| compound | space group | system | functional | theoretical VBM–CBM gap [eV] |
|---|---|---|---|---|
| C15H7Cl2N4O2 | P21/c | P = 0.5 GPa | HSE12s | 0.48 |
| CdAsI | P21/m | (001) biaxial strain, ε = +3% | HSE06+D3(BJ) | 0.00 |
| Ru3CuGa4 | R-3m | P = 8 GPa | DFT (PBEsol) | 0.00 |
| Sc6O | P-31m | - | M06-SX | 0.00 |